Simulation summary

With GGA-PBEsol, we obtain for Mg1 O2 Zn1 [R3m] (P = 0.5 GPa) an a-axis length of 3.230 Å, a unit-cell parameter c of 15.69 Å, a mass per unit volume of 4.275 g cm⁻³, an average nearest-neighbour interatomic distance of 1.967 Å and an average distance from the O site to its 4 nearest neighbors of 1.973 Å.
With r²SCAN, we obtain for Ni a Debye temperature from elastic constants of 521.8 K. Experiment gives it a Debye temperature of 375 K (fcc, mean value).
With r²SCAN, we obtain for B6P5As [Cm] a mass per unit volume of 3.408 g cm⁻³, an average nearest-neighbour interatomic distance of 1.965 Å, an a-axis length of 14.10 Å, a unit-cell parameter b of 3.234 Å, a unit-cell parameter c of 6.469 Å and a conventional-cell β of 103.3 degrees.
With GGA-PBEsol, we obtain for Al4 As3 P1 [Amm2] a harmonic mean of the directional hole effective masses of 0.255 m0.
Calculations on C2 Ge5 Si1 [R3m] (+1% equibiaxial strain in (0001)) with AM05 yield an electronic density of states near the Fermi level (within about 0.2 eV) of 0.070 states/eV per atom, a strain energy per atom of 2.074 meV atom⁻¹ and an average in-plane stress (σ_xx + σ_yy)/2 (tensile > 0) of 1.668 GPa.
Calculations on Mo1 N3 V1 Zr1 [P3m1] (P = 4.5 GPa) with GGA-PBE yield a volume of 10.2 Å³ per atom.
Calculations on 6H-SiC (starting from the P63mc structure) with non-SCC DFTB (tight binding) yield an energy difference ΔE with respect to the R3m phase of -0.35 meV atom⁻¹.
With GGA-PBE, we obtain for Au1 I1 Te2 [Pmma] (+4.5% [010]/[100] shear strain) (remark: doubtful) an electronic density of states near the Fermi level (within about 0.2 eV) of 0.151 states/eV per atom.